Calculated properties

rhombohedral Ge2Mg (No. 166) (same cell size and shape as MgSi2) was studied in GGA-PBEsol, where its theoretical electronic band gap equals 0.0 eV.

Within HSE06 hybrid DFT, trigonal B6PSb5 (No. 157) (strained +1.5% in shear between [11-20] and [0001]) is found to have a theoretical electronic band gap of 1.3 eV.

Within optB88-vdW, monoclinic Mg2O4Ti (No. 12) (same cell size and shape as Mg2HfO4) is found to have a theoretical electronic band gap of 2.4 eV.

tetragonal HfSnW (No. 139) was studied in HSE06 hybrid DFT, where its theoretical electronic band gap equals 0.0 eV.

BeMgCd2TeSe3 (Cm) was studied in AM05, where its theoretical electronic band gap equals 1.3 eV.

AuPd4 (I4/mmm) was studied in r²SCAN+SOC, where its theoretical electronic band gap equals 0.0 eV.

Within HSE06 hybrid DFT, LaCuAl2Ga (I4mm) is found to have a theoretical electronic band gap of 0.0 eV.

Within r²SCAN+SOC, tetragonal Ag3La4Pd (No. 123) is found to have a theoretical electronic band gap of 0.0 eV.

rhombohedral ordered Mg0.5Zn0.5O (No. 160) (ε_biax = +3.6% in the (10-10) plane) was studied in HSE06 hybrid DFT, where its theoretical electronic band gap equals 3.0 eV. When Mg0.5Zn0.5O (alloy) is measured, the band gap is 4.5 eV (film).

Within HISS, tetragonal AgHfTa (No. 129) is found to have a theoretical electronic band gap of 0.0 eV.

trigonal BeCd3STe3 (No. 156) was studied in HSE06 hybrid DFT, where its theoretical electronic band gap equals 1.2 eV.

Within DFT-LDA, tetragonal Ba2CuO4PdSe2Sr2 (No. 119) is found to have a theoretical electronic band gap of 0.0 eV.

Within B3PW91, orthorhombic ordered Zn0.5Cd0.5Te (No. 31) is found to have a theoretical electronic band gap of 2.2 eV.

Within vdW-DF2, SrPdAuSi2 (I-4m2) (-1.2% uniaxial strain along [110]) is found to have a theoretical electronic band gap of 0.0 eV.

monoclinic AuI2K (No. 12) was studied in B1WC, where its theoretical electronic band gap equals 3.9 eV.

Within optB88-vdW, monoclinic GaNb5 (No. 10) (+1.5% [100] uniaxial strain) is found to have a theoretical electronic band gap of 0.0 eV.